[r2SCAN+rVV10] bare copper(111), reaction CoCp(CO)2 → Co(CO)2* + C5H5* (CoCp(CO)2 = dicarbonyl(cyclopentadienyl)cobalt), 0.88 nm² cell (remark: this method missed its lab check on barriers; a lower path may exist; a structure isn't fully relaxed; its electronic state is in doubt; the path was followed in a higher electronic state; the saddle may be that of another motion): activation barrier (from the adsorbed state) = 0.60 eV, transition-state energy (relative to the separated reactants) = -0.74 eV
[ωB97M-V//r2SCAN+rVV10] amorphous SiO2 with 4.1 OH/nm², reaction C4H7O2* + H2O → nPrCOOH + OH* at a full inhibitor layer of butanoic acid (bound by nPrCOOH + OH* → C4H7O2* + H2O; 3.4 per nm²), 1.45 nm² cell (remark: r2SCAN+rVV10 missed its lab check on layers' densities and losses; a higher saddle may lie on the way; one patch of a glass that a learned potential made; the slab has a lower form): activation barrier (from the adsorbed state) = 0.92 eV, transition-state energy (relative to the separated reactants) = 0.41 eV
[optB88-vdW//r2SCAN+rVV10] clean TiN (100) facet, reaction [C6H6N]* + Ru(cymene)(chd) → [C6H6N]Ru(cymene)* + chd (Ru(cymene)(chd) = (1,3-cyclohexadiene)(p-cymene)ruthenium) at a full inhibitor layer of aniline (bound by aniline → C6H6N* + ½ H2; 4.5 per nm²), less one molecule per cell,, 1.78 nm² cell (remark: not checked against measurements; a spectator ligand has slipped on or left its metal; an unconfirmed saddle; its electronic state is in doubt): activation barrier (from the adsorbed state) = 2.65 eV
[ωB97M-V//r2SCAN+rVV10] amorphous HfO2 at 6.7 OH·nm⁻² bearing the O-Ru(C6H6)(chd·H)* species left when Ru(C6H6)(chd) reacts with O-H* and the H goes onto the chd ring, reaction Ru(C6H6)(chd·H)* + H2 → RuH(C6H6)* + chd·H2, 1.19 nm² cell (remark: not checked against measurements; a lower path may exist; one patch of a glass that a learned potential made; other bonds change too): activation barrier (from the adsorbed state) = 0.70 eV, transition-state energy (relative to the separated reactants) = 0.56 eV
[r2SCAN+rVV10] amorphous Si3N4 with surface densities of 4.3 NH2 and 4.3 NH per nm², reaction N-H* + Ni(dmap)2 → N-Ni(dmap)* + Hdmap (Ni(dmap)2 = bis(1-dimethylamino-2-propoxo)nickel), 2.33 nm² cell (remark: this method missed its lab check on barriers; a lower, reacted state exists; a structure isn't fully relaxed; its edge-sharing tetrahedra may be unusually reactive; its electronic state is in doubt; one patch of a glass that a learned potential made; the slab has a lower form): activation barrier (from the adsorbed state) = 1.19 eV
[r2SCAN+rVV10] bare tungsten(110), reaction WF6 → WF5* + F* at a full inhibitor layer of acetylacetone (enol) (bound by Hacac → C5H7O2* + ½ H2; 2.7 per nm²), 1.48 nm² cell (remark: not checked against measurements; the adsorbed precursor is ionized, so this holds only at about one per cell; the inhibitors move aside, over an unknown barrier; the top may be a constrained point on the way into the layer): activation barrier (from the adsorbed state) = 1.14 eV
[r2SCAN+rVV10] bare ruthenium(0001), reaction Ni(dmap)2 → Ni(dmap)* + dmap* (Ni(dmap)2 = bis(1-dimethylamino-2-propoxo)nickel), 1.57 nm² cell (remark: this method missed its lab check on barriers; the adsorbed molecule has a nearly broken bond; the saddle may be that of another motion): activation barrier (from the adsorbed state) = 0.29 eV
[r2SCAN+rVV10] hydroxylated hexagonal La2O3(0001) (10.0 OH/nm²), reaction O-H* + MoF6 → O-MoF5* + HF (with that O pulled off the surface in the product's settled form), 1.20 nm² cell (remark: this method missed its lab check on barriers; a higher saddle may lie on the way; an unconfirmed saddle; includes a surface proton's move; the slab has a lower form; the surface has many forms, and lower ones may exist): activation barrier (from the adsorbed state) = 1.70 eV